* tetragonal CsLi2I3 (P-4m2, tetragonal): r2SCAN ρ 3.82 g/cm³, energy above the convex hull of competing phases 9 meV per atom, energy of cohesion 2.78 eV atom⁻¹
* Cs2Na2IrO4 (C2/m): r2SCAN ρ 5.73 g/cm³, energy above the convex hull of competing phases 4 meV per atom, energy of cohesion 3.84 eV atom⁻¹
* Ca2PbSnTe4 (P4/mmm): r2SCAN ρ 5.73 g/cm³, energy above the convex hull of competing phases 9 meV per atom, energy of cohesion 3.56 eV atom⁻¹
* rhombohedral Na2RuTaO6 (R-3, rhombohedral): r2SCAN ρ 5.62 g/cm³, energy above the convex hull of competing phases 16 meV per atom, energy of cohesion 5.48 eV atom⁻¹
* tetragonal Li2SiN2 (I-42d, tetragonal): r2SCAN ρ 2.53 g/cm³, energy of cohesion 4.60 eV atom⁻¹
* PrPd2Si2 (I4/mmm): PBE ρ 7.51 g/cm³, energy above the convex hull of competing phases -80 meV per atom, DOS(EF) 0.46 per eV per atom
* tetragonal ThOsSi3 (I4mm, tetragonal): r2SCAN ρ 9.39 g/cm³, energy above the convex hull of competing phases -30 meV per atom, energy of cohesion 6.30 eV atom⁻¹, DOS(EF) 0.29 per eV per atom
* elpasolite Cs2NaScF6 (Fm-3m, cubic): r2SCAN ρ 4.33 g/cm³, energy above the convex hull of competing phases -49 meV per atom, energy of cohesion 4.76 eV atom⁻¹
* orthorhombic SrCaPb (Pnma, orthorhombic): r2SCAN+rVV10 ρ 5.28 g/cm³, energy above the convex hull of competing phases -45 meV per atom, energy of cohesion 3.18 eV atom⁻¹
* triclinic La8Ni2Sb5 (P1, triclinic): r2SCAN ρ 6.63 g/cm³, energy of cohesion 4.63 eV atom⁻¹, DOS(EF) 0.67 per eV per atom
* hexagonal W2Cr7Os3C8 (P-6m2, hexagonal): r2SCAN ρ 11.93 g/cm³, energy above the convex hull of competing phases 121 meV per atom, energy of cohesion 6.20 eV atom⁻¹, DOS(EF) 0.37 per eV per atom
* monoclinic VCl3 (C2/c, monoclinic): r2SCAN+U+rVV10 ρ 2.73 g/cm³, energy above the convex hull of competing phases 40 meV per atom [observed: VCl3 (R-3): density 2.82 g/cm³ (293 K, pyknometry)]
* trigonal Sr2MgS3 (P-3m1, trigonal): r2SCAN+rVV10 ρ 3.45 g/cm³, energy above the convex hull of competing phases 69 meV per atom, energy of cohesion 4.65 eV atom⁻¹
* triclinic S2Cl3 (P-1, triclinic): r2SCAN+D4 ρ 2.00 g/cm³, energy above the convex hull of competing phases 49 meV per atom
* orthorhombic C2N3Cl3 (Cmc21, orthorhombic): r2SCAN+D4 ρ 1.96 g/cm³, energy above the convex hull of competing phases 295 meV per atom
* trigonal KLaS2 (P3m1, trigonal): PBE ρ 3.39 g/cm³, energy above the convex hull of competing phases 18 meV per atom, energy of cohesion 4.72 eV atom⁻¹
* orthorhombic CeTiB4 (Cmmm, orthorhombic): r2SCAN ρ 5.85 g/cm³, energy above the convex hull of competing phases 116 meV per atom, energy of cohesion 6.29 eV atom⁻¹, DOS(EF) 0.35 per eV per atom
* α-Ti3SiC2: r2SCAN ρ 4.51 g/cm³, energy above the convex hull of competing phases -9 meV per atom, energy of cohesion 6.59 eV atom⁻¹, DOS(EF) 0.36 per eV per atom [observed: density 4.52 g/cm³]
* triclinic SrCrO3 (P1, triclinic): r2SCAN+U ρ 5.27 g/cm³
* tetragonal Ir5In12 (P4/mmm, tetragonal): r2SCAN ρ 10.27 g/cm³, energy of cohesion 4.04 eV atom⁻¹, DOS(EF) 0.47 per eV per atom
* Zn(OH)Cl (P21): r2SCAN ρ 3.11 g/cm³, energy of cohesion 3.30 eV atom⁻¹
* cubic Na3LuSb2 (Pn-3m, cubic): r2SCAN ρ 4.47 g/cm³, energy above the convex hull of competing phases 117 meV per atom, energy of cohesion 2.78 eV atom⁻¹
* monoclinic CrSi2 (C2/c, monoclinic): PBE ρ 5.03 g/cm³, energy above the convex hull of competing phases 11 meV per atom, energy of cohesion 4.77 eV atom⁻¹, DOS(EF) 0.04 per eV per atom [observed: CrSi2 (C40, P6222): density 4910 kg/m³]
* orthorhombic Cs4CoO3 (Imm2, orthorhombic): r2SCAN ρ 3.33 g/cm³, energy above the convex hull of competing phases 93 meV per atom, energy of cohesion 3.17 eV atom⁻¹
* TlGeCl3 (P63mc), no spin: r2SCAN ρ 2.65 g/cm³, energy of cohesion 2.97 eV atom⁻¹
* monoclinic SrSiN2 (P21/c, monoclinic): PBE ρ 4.22 g/cm³, energy above the convex hull of competing phases -78 meV per atom, energy of cohesion 5.34 eV atom⁻¹
* orthorhombic TlLuSb2O8 (Imm2, orthorhombic): r2SCAN+rVV10 ρ 8.12 g/cm³, energy of cohesion 4.85 eV atom⁻¹
* rhombohedral K2FeIO6 (R3, rhombohedral): r2SCAN ρ 4.01 g/cm³, energy of cohesion 3.70 eV atom⁻¹
* tetragonal LaNi3Al5 (P4mm, tetragonal): PBE ρ 5.17 g/cm³, energy above the convex hull of competing phases 48 meV per atom, energy of cohesion 4.54 eV atom⁻¹, DOS(EF) 0.48 per eV per atom
* LiGeP (R3m): rev-vdW-DF2 ρ 2.97 g/cm³
* monoclinic Zr3I5Cl (P21/m, monoclinic): r2SCAN+rVV10 ρ 5.65 g/cm³, energy above the convex hull of competing phases 39 meV per atom, energy of cohesion 4.12 eV atom⁻¹
* trigonal NaCaBiI6 (P312, trigonal): vdW-DF-cx ρ 4.79 g/cm³